Simulation summary

bixbyite diindium trioxide (Ia-3), (N_O–N_O) defect complex, charge +3, spin 1/2, about C1 symmetry, nucleus: In with 5 O at 2.09 to 2.18 Å, 3.58 Å from the atom with the most spin | PBEsol on HSE06 geometries (remark: the isotropic part lacks core polarization) | isotropic ¹¹⁵In hyperfine coupling a: 24.7 MHz | axial ¹¹⁵In hyperfine coupling b (A∥ = a + 2b): 2.69 MHz
InGaZnO4 (P2/m), Si on Ga's site next to a vacancy of In, Ga and Zn ordered in rows, charge -1, spin 1/2, on the In site with 6 O at a mean 2.19 Å, about C1 symmetry, nucleus: In with 6 O at 2.09 to 2.26 Å, 2.24 Å from the atom with the most spin | PBEsol on HSE06 geometries (remark: the isotropic part lacks core polarization) | isotropic ¹¹⁵In hyperfine coupling a: -83.5 MHz | axial ¹¹⁵In hyperfine coupling b (A∥ = a + 2b): -1.85 MHz